{"compound": "Ga3AlSb4", "space_group": "P-43m", "system": "electrons", "method": "r²SCAN+SOC", "remark": "The undoped crystal's own electrons and holes change the coefficient by 10 μV/K or more up to 10¹⁸ per cm³ at 600 K and up to 10¹⁹ at 900 K, and the second set's often at heavier doping and lower temperature too. Those values hang on the gap, and on giving electrons and holes the same relaxation time. r2SCAN usually makes a gap too narrow. HSE06 gives these bands a gap of 0.83 eV", "thermoelectric power at 300 K and a carrier density of 1e+18 cm⁻³ [μV K⁻¹]": -373, "thermoelectric power at 300 K and a carrier density of 1e+19 cm⁻³ [μV K⁻¹]": -187, "thermoelectric power at 300 K and a carrier density of 1e+20 cm⁻³ [μV K⁻¹]": -62, "thermoelectric power at 300 K and a carrier density of 1e+21 cm⁻³ [μV K⁻¹]": -34}
{"compound": "Y4Te3Se4", "space_group": "C2/m", "system": "holes", "method": "r²SCAN+SOC", "thermoelectric power at 300 K and a carrier density of 1e+18 cm⁻³ [μV K⁻¹]": 588, "thermoelectric power at 300 K and a carrier density of 1e+19 cm⁻³ [μV K⁻¹]": 392, "thermoelectric power at 300 K and a carrier density of 1e+20 cm⁻³ [μV K⁻¹]": 211, "thermoelectric power at 300 K and a carrier density of 1e+21 cm⁻³ [μV K⁻¹]": 79}
{"compound": "tin niobate", "space_group": "R3", "system": "free holes", "method": "HSE06+SOC", "thermoelectric power at 300 K and a carrier density of 1e+18 cm⁻³ [μV K⁻¹]": 728, "thermoelectric power at 300 K and a carrier density of 1e+19 cm⁻³ [μV K⁻¹]": 529, "thermoelectric power at 300 K and a carrier density of 1e+20 cm⁻³ [μV K⁻¹]": 332, "thermoelectric power at 300 K and a carrier density of 1e+21 cm⁻³ [μV K⁻¹]": 130}
{"compound": "HfP2O6F2", "space_group": "P-3m1", "system": "free holes", "method": "r²SCAN+SOC", "thermoelectric power at 300 K and a carrier density of 1e+18 cm⁻³ [μV K⁻¹]": 653, "thermoelectric power at 300 K and a carrier density of 1e+19 cm⁻³ [μV K⁻¹]": 455, "thermoelectric power at 300 K and a carrier density of 1e+20 cm⁻³ [μV K⁻¹]": 258, "thermoelectric power at 300 K and a carrier density of 1e+21 cm⁻³ [μV K⁻¹]": 78}
{"compound": "BiYSe3", "space_group": "P2_1/m", "system": "electron transport", "method": "r²SCAN+SOC", "remark": "The undoped crystal's own electrons and holes change the coefficient by 10 μV/K or more up to 10¹⁸ per cm³ at 900 K, and the second set's often at heavier doping and lower temperature too. Those values hang on the gap, and on giving electrons and holes the same relaxation time. r2SCAN usually makes a gap too narrow. HSE06 gives these bands a gap of 1.04 eV", "thermoelectric power at 300 K and a carrier density of 1e+18 cm⁻³ [μV K⁻¹]": -432, "thermoelectric power at 300 K and a carrier density of 1e+19 cm⁻³ [μV K⁻¹]": -239, "thermoelectric power at 300 K and a carrier density of 1e+20 cm⁻³ [μV K⁻¹]": -88, "thermoelectric power at 300 K and a carrier density of 1e+21 cm⁻³ [μV K⁻¹]": -20}
{"compound": "silicon monotelluride", "space_group": "Cmc2_1", "system": "free holes", "method": "r²SCAN+SOC", "remark": "The undoped crystal's own electrons and holes change the coefficient by 10 μV/K or more up to 10¹⁸ per cm³ at 600 K and up to 10¹⁹ at 900 K, and the second set's often at heavier doping and lower temperature too. Those values, of which some even have their sign reversed, hang on the gap, and on giving electrons and holes the same relaxation time. r2SCAN usually makes a gap too narrow. HSE06 gives these bands a gap of 0.91 eV", "thermoelectric power at 300 K and a carrier density of 1e+18 cm⁻³ [μV K⁻¹]": 563, "thermoelectric power at 300 K and a carrier density of 1e+19 cm⁻³ [μV K⁻¹]": 369, "thermoelectric power at 300 K and a carrier density of 1e+20 cm⁻³ [μV K⁻¹]": 199, "thermoelectric power at 300 K and a carrier density of 1e+21 cm⁻³ [μV K⁻¹]": 71}
{"compound": "Bi4Ti3O12", "space_group": "Pc", "system": "holes", "method": "r²SCAN+SOC", "remark": "The holes are so heavy that they may hop rather than move in bands, which the calculation assumes", "thermoelectric power at 300 K and a carrier density of 1e+18 cm⁻³ [μV K⁻¹]": 704, "thermoelectric power at 300 K and a carrier density of 1e+19 cm⁻³ [μV K⁻¹]": 506, "thermoelectric power at 300 K and a carrier density of 1e+20 cm⁻³ [μV K⁻¹]": 311, "thermoelectric power at 300 K and a carrier density of 1e+21 cm⁻³ [μV K⁻¹]": 130}
{"compound": "lutetium niobate", "space_group": "P2/c", "system": "electron transport", "method": "r²SCAN+SOC", "thermoelectric power at 300 K and a carrier density of 1e+18 cm⁻³ [μV K⁻¹]": -682, "thermoelectric power at 300 K and a carrier density of 1e+19 cm⁻³ [μV K⁻¹]": -484, "thermoelectric power at 300 K and a carrier density of 1e+20 cm⁻³ [μV K⁻¹]": -289, "thermoelectric power at 300 K and a carrier density of 1e+21 cm⁻³ [μV K⁻¹]": -118}
{"compound": "Bi3O4F", "space_group": "P2/c", "system": "holes", "method": "HSE06+SOC", "thermoelectric power at 300 K and a carrier density of 1e+18 cm⁻³ [μV K⁻¹]": 602, "thermoelectric power at 300 K and a carrier density of 1e+19 cm⁻³ [μV K⁻¹]": 404, "thermoelectric power at 300 K and a carrier density of 1e+20 cm⁻³ [μV K⁻¹]": 212, "thermoelectric power at 300 K and a carrier density of 1e+21 cm⁻³ [μV K⁻¹]": 55}
{"compound": "potassium hydroxide", "space_group": "P2_1/c", "system": "free holes", "method": "r²SCAN+SOC", "thermoelectric power at 300 K and a carrier density of 1e+18 cm⁻³ [μV K⁻¹]": 678, "thermoelectric power at 300 K and a carrier density of 1e+19 cm⁻³ [μV K⁻¹]": 479, "thermoelectric power at 300 K and a carrier density of 1e+20 cm⁻³ [μV K⁻¹]": 282, "thermoelectric power at 300 K and a carrier density of 1e+21 cm⁻³ [μV K⁻¹]": 93}
{"compound": "BaGeOF4", "space_group": "Pbcm", "system": "free holes", "method": "r²SCAN+SOC", "thermoelectric power at 300 K and a carrier density of 1e+18 cm⁻³ [μV K⁻¹]": 712, "thermoelectric power at 300 K and a carrier density of 1e+19 cm⁻³ [μV K⁻¹]": 514, "thermoelectric power at 300 K and a carrier density of 1e+20 cm⁻³ [μV K⁻¹]": 315, "thermoelectric power at 300 K and a carrier density of 1e+21 cm⁻³ [μV K⁻¹]": 112}
{"compound": "SrBa3Sb2O9", "space_group": "P-1", "system": "free holes", "method": "HSE06+SOC", "remark": "The holes are so heavy that they may hop rather than move in bands, which the calculation assumes", "thermoelectric power at 300 K and a carrier density of 1e+18 cm⁻³ [μV K⁻¹]": 714, "thermoelectric power at 300 K and a carrier density of 1e+19 cm⁻³ [μV K⁻¹]": 516, "thermoelectric power at 300 K and a carrier density of 1e+20 cm⁻³ [μV K⁻¹]": 320, "thermoelectric power at 300 K and a carrier density of 1e+21 cm⁻³ [μV K⁻¹]": 133}
{"compound": "Nd4O4Se3", "space_group": "Amm2", "system": "electron transport", "method": "r²SCAN+SOC", "thermoelectric power at 300 K and a carrier density of 1e+18 cm⁻³ [μV K⁻¹]": -468, "thermoelectric power at 300 K and a carrier density of 1e+19 cm⁻³ [μV K⁻¹]": -276, "thermoelectric power at 300 K and a carrier density of 1e+20 cm⁻³ [μV K⁻¹]": -126, "thermoelectric power at 300 K and a carrier density of 1e+21 cm⁻³ [μV K⁻¹]": -37}
{"compound": "Na2Te", "space_group": "Fm-3m", "system": "electrons", "method": "HSE06+SOC", "thermoelectric power at 300 K and a carrier density of 1e+18 cm⁻³ [μV K⁻¹]": -306, "thermoelectric power at 300 K and a carrier density of 1e+19 cm⁻³ [μV K⁻¹]": -130, "thermoelectric power at 300 K and a carrier density of 1e+20 cm⁻³ [μV K⁻¹]": -34}
{"compound": "marcasite-type osmium ditelluride", "system": "free holes", "method": "r²SCAN+SOC", "remark": "The undoped crystal's own electrons and holes change the coefficient by 10 μV/K or more up to 10¹⁹ per cm³ at 900 K, and the second set's often at heavier doping and lower temperature too. Those values hang on the gap, and on giving electrons and holes the same relaxation time. r2SCAN usually makes a gap too narrow. HSE06 gives these bands a gap of 1.07 eV", "thermoelectric power at 300 K and a carrier density of 1e+18 cm⁻³ [μV K⁻¹]": 463, "thermoelectric power at 300 K and a carrier density of 1e+19 cm⁻³ [μV K⁻¹]": 270, "thermoelectric power at 300 K and a carrier density of 1e+20 cm⁻³ [μV K⁻¹]": 113, "thermoelectric power at 300 K and a carrier density of 1e+21 cm⁻³ [μV K⁻¹]": 73}
{"compound": "cubic SrHfO3", "space_group": "Pm-3m", "system": "holes", "method": "HSE06+SOC", "thermoelectric power at 300 K and a carrier density of 1e+18 cm⁻³ [μV K⁻¹]": 727, "thermoelectric power at 300 K and a carrier density of 1e+19 cm⁻³ [μV K⁻¹]": 529, "thermoelectric power at 300 K and a carrier density of 1e+20 cm⁻³ [μV K⁻¹]": 333, "thermoelectric power at 300 K and a carrier density of 1e+21 cm⁻³ [μV K⁻¹]": 151}
{"compound": "ZnHfPN", "space_group": "R-3m", "system": "electron transport", "method": "HSE06+SOC", "thermoelectric power at 300 K and a carrier density of 1e+18 cm⁻³ [μV K⁻¹]": -570, "thermoelectric power at 300 K and a carrier density of 1e+19 cm⁻³ [μV K⁻¹]": -373, "thermoelectric power at 300 K and a carrier density of 1e+20 cm⁻³ [μV K⁻¹]": -182, "thermoelectric power at 300 K and a carrier density of 1e+21 cm⁻³ [μV K⁻¹]": -38}
{"compound": "ordered Ba0.5Sr0.5O", "space_group": "R-3m", "system": "electron transport", "method": "r²SCAN+SOC", "thermoelectric power at 300 K and a carrier density of 1e+18 cm⁻³ [μV K⁻¹]": -519, "thermoelectric power at 300 K and a carrier density of 1e+19 cm⁻³ [μV K⁻¹]": -323, "thermoelectric power at 300 K and a carrier density of 1e+20 cm⁻³ [μV K⁻¹]": -143, "thermoelectric power at 300 K and a carrier density of 1e+21 cm⁻³ [μV K⁻¹]": -37}
{"compound": "TlCl2", "space_group": "I4_1/a", "system": "free holes", "method": "r²SCAN+SOC", "remark": "The holes are so heavy that they may hop rather than move in bands, which the calculation assumes", "thermoelectric power at 300 K and a carrier density of 1e+18 cm⁻³ [μV K⁻¹]": 731, "thermoelectric power at 300 K and a carrier density of 1e+19 cm⁻³ [μV K⁻¹]": 532, "thermoelectric power at 300 K and a carrier density of 1e+20 cm⁻³ [μV K⁻¹]": 334, "thermoelectric power at 300 K and a carrier density of 1e+21 cm⁻³ [μV K⁻¹]": 134}
{"compound": "Pd2BaP4", "space_group": "I4/mmm", "system": "electron transport", "method": "r²SCAN+SOC", "remark": "The undoped crystal's own electrons and holes change the coefficient by 10 μV/K or more up to 10²¹ per cm³ at 300 K, up to 10²¹ at 600 K and up to 10²¹ at 900 K, and the second set's often at heavier doping and lower temperature too. Those values, of which some even have their sign reversed, hang on the overlap, and on giving electrons and holes the same relaxation time. r2SCAN can close a real gap. HSE06 gives these bands no gap", "thermoelectric power at 300 K and a carrier density of 1e+18 cm⁻³ [μV K⁻¹]": 23, "thermoelectric power at 300 K and a carrier density of 1e+19 cm⁻³ [μV K⁻¹]": 23, "thermoelectric power at 300 K and a carrier density of 1e+20 cm⁻³ [μV K⁻¹]": 23, "thermoelectric power at 300 K and a carrier density of 1e+21 cm⁻³ [μV K⁻¹]": 13}
{"compound": "NASICON-type PbTi4P6O24", "system": "free holes", "method": "r²SCAN+SOC", "remark": "The holes are so heavy that they may hop rather than move in bands, which the calculation assumes", "thermoelectric power at 300 K and a carrier density of 1e+18 cm⁻³ [μV K⁻¹]": 767, "thermoelectric power at 300 K and a carrier density of 1e+19 cm⁻³ [μV K⁻¹]": 569, "thermoelectric power at 300 K and a carrier density of 1e+20 cm⁻³ [μV K⁻¹]": 370, "thermoelectric power at 300 K and a carrier density of 1e+21 cm⁻³ [μV K⁻¹]": 172}
{"compound": "Hf3Ba4O10", "space_group": "I4/mmm", "system": "free holes", "method": "HSE06+SOC", "thermoelectric power at 300 K and a carrier density of 1e+18 cm⁻³ [μV K⁻¹]": 751, "thermoelectric power at 300 K and a carrier density of 1e+19 cm⁻³ [μV K⁻¹]": 553, "thermoelectric power at 300 K and a carrier density of 1e+20 cm⁻³ [μV K⁻¹]": 357, "thermoelectric power at 300 K and a carrier density of 1e+21 cm⁻³ [μV K⁻¹]": 170}
{"compound": "platinum pyrophosphate", "space_group": "P2_1/c", "system": "electron transport", "method": "HSE06+SOC", "thermoelectric power at 300 K and a carrier density of 1e+18 cm⁻³ [μV K⁻¹]": -558, "thermoelectric power at 300 K and a carrier density of 1e+19 cm⁻³ [μV K⁻¹]": -360, "thermoelectric power at 300 K and a carrier density of 1e+20 cm⁻³ [μV K⁻¹]": -166, "thermoelectric power at 300 K and a carrier density of 1e+21 cm⁻³ [μV K⁻¹]": -65}
{"compound": "gold(I) fluoride", "space_group": "P2_1/m", "system": "free holes", "method": "HSE06+SOC", "thermoelectric power at 300 K and a carrier density of 1e+18 cm⁻³ [μV K⁻¹]": 365, "thermoelectric power at 300 K and a carrier density of 1e+19 cm⁻³ [μV K⁻¹]": 220, "thermoelectric power at 300 K and a carrier density of 1e+20 cm⁻³ [μV K⁻¹]": 74}